Simulation summary

Calculations on SrPdTeO6 (P312) with r2SCAN meta-GGA yield a shortest Te–O bond length of 1.94 Å, a shortest Pd–O bond length of 2.00 Å and a shortest Sr–O bond length of 2.52 Å.
Calculations on Ruddlesden-Popper Rb3Cd2Cl7 with r2SCAN+rVV10 yield a shortest Cd–Cl bond length of 2.56 Å and a shortest Rb–Cl bond length of 3.22 Å.
Calculations on Cu2MgSnTe4 (I-4) with r2SCAN+rVV10 yield a shortest Cu–Te bond length of 2.56 Å, a shortest Mg–Te bond length of 2.77 Å and a shortest Sn–Te bond length of 2.80 Å.
With r2SCAN+rVV10, we obtain for TaTe4 (P4/mcc) a shortest Ta–Te bond length of 2.88 Å.